First-principles data

Calculations on the (110) facet of Sr$_{2}$Nb$_{2}$O$_{7}$ [C2/m, #12] (16.9 Å thick layer) with HSE06 yield a ⟨d$_{NN}$⟩ of 1.948 Å, a distance between the top and bottom atomic planes of the slab of 15.83 Å and a minimum interatomic distance of 1.802 Å. With PBEsol, we obtain for the (11$\bar{2}$0) facet of FeCo$_{2}$Ni$_{4}$ [R3m, #160] (6.1 Å thick layer) a ⟨d$_{NN}$⟩ of 2.361 Å, a distance between the top and bottom atomic planes of the slab of 4.924 Å and a minimum interatomic distance of 2.310 Å. Calculations on the (100) facet of ZnAl [P4/nmm, #129] (4.2 Å thick layer) with r2SCAN yield a ⟨d$_{NN}$⟩ of 2.691 Å, a distance between the top and bottom atomic planes of the slab of 2.765 Å and a minimum interatomic distance of 2.626 Å. Calculations on the (100) facet of La$_{2}$Au$_{2}$Ga [P4/mbm, #127] (11.8 Å thick layer) with r2SCAN yield a ⟨d$_{NN}$⟩ of 2.929 Å, a distance between the top and bottom atomic planes of the slab of 10.61 Å and a minimum interatomic distance of 2.738 Å.